Computed values

Within r²SCAN+U, triclinic Sr16Mn8O29 [P1] is found to have a net magnetic moment of 0.00 μB/atom.
monoclinic V2Ni6Pt [C2/m] was studied in DFT-r2SCAN, where its mean Bader basin volume (V) equals 9.1 Å³, its mean Bader basin volume (Ni) equals 11.2 Å³ and its mean Bader basin volume (Pt) equals 17.3 Å³.
Within DFT-r2SCAN, orthorhombic Ba2Au5Zn5 [Pmmm] is found to have a nearest neighbours (Au–Zn) of 2.67 Å, a nearest neighbours (Au–Au) of 2.86 Å and a nearest neighbours (Ba–Au) of 3.29 Å.
orthorhombic Ru3GaAl2 [Cmmm] was studied in DFT-r2SCAN, where its field gradient Vzz (Ga) equals 0.79 ×10²¹ V/m², its field gradient's asymmetry (Ga) equals 0.25, its quadrupole coupling size (Ga) equals 3.25 MHz, its highest NQR line (Ga) equals 1.64 MHz, its field gradient Vzz (Al) equals -0.14 ×10²¹ V/m² and its field gradient's asymmetry (Al) equals 0.03.
Within r²SCAN+rVV10, PtPb3Bi [P42/mnm] is found to have an interband ε2 (0.5 eV) of 96, an interband ε2 (0.75 eV) of 89, an interband ε2 (1 eV) of 67, an interband ε2 (1.25 eV) of 48, an interband ε2 (1.5 eV) of 39 and an interband ε2 (2 eV) of 26.
trigonal AsP [P3m1] was studied in r²SCAN+rVV10, where its volume equals 23.4 Å³/atom.
monoclinic NaLiZn3O4 [Cm] was studied in DFT-r2SCAN, where its elastic constant (C46) equals 10.0 GPa.
Within DFT-r2SCAN, tetragonal FePt9Ga2 [P4/mmm] is found to have a states at the Fermi level per eV per atom of its element (Fe 3d) of 0.16, a states at the Fermi level per eV per atom of its element (Pt 5d) of 0.76, a states at the Fermi level per eV per atom of its element (Ga 4s) of 0.038 and a states at the Fermi level per eV per atom of its element (Ga 4p) of 0.096.
tetragonal V4MnFe3 [P4/mmm] was studied in DFT-r2SCAN, where its calculated band gap equals 0.00 eV.
Within r²SCAN+U, triclinic Na4VO4 [P-1] is found to have an electron density of states mass of 0.76 m_e, an effective density of conduction states at 300 K of 1.6e+19 per cm³, a distance to the next conduction band of its spin of 0.08 eV, a hole mass of 30 m_e, a hole density of states mass of 17 m_e and an effective density of valence states at 300 K of 1.7e+21 per cm³.
tetragonal Sc2RuGa8 [P4/mmm] was studied in DFT-r2SCAN, where its field gradient Vzz (Sc) equals -0.53 ×10²¹ V/m², its field gradient's asymmetry (Sc) equals 0.00, its quadrupole coupling size (Sc) equals 2.80 MHz and its highest NQR line (Sc) equals 0.600 MHz.
monoclinic C7H7BO3 [Cc] was studied in DFT-HSE06, where its calculated band gap equals 3.71 eV.
Within DFT-r2SCAN, hexagonal CaTaB4 [P6/mmm] is found to have a quadrupole coupling size (Ta) of 367 MHz, a highest NQR line (Ta) of 78.7 MHz, a field gradient Vzz (B) of 0.39 ×10²¹ V/m², a field gradient's asymmetry (B) of 0.00, a quadrupole coupling size (B) of 0.385 MHz and a highest NQR line (B) of 0.193 MHz.
tetragonal K3TlF4 [I4/mmm] was studied in r²SCAN shifted to the HSE06 gap, where its refractive index at long wavelengths equals 1.59, its electronic permittivity equals 2.53, its refractive index at 589 nm equals 1.62, its birefringence at long wavelengths equals 0.017, its birefringence at 589 nm equals 0.021 and its Abbe number equals 32.
tetragonal CoRu2Ga3 [P4/mmm] was studied in DFT-r2SCAN, where its log moment slope with log volume equals 5.42 and its hydrostatic bulk modulus equals 199 GPa.
triclinic BaAu6Ga2Ge2 [P-1] was studied in DFT-r2SCAN, where its reflectance (450 nm) equals 55 %, its reflectance (550 nm) equals 59 %, its reflectance (633 nm) equals 60 % and its reflectance (650 nm) equals 60 %.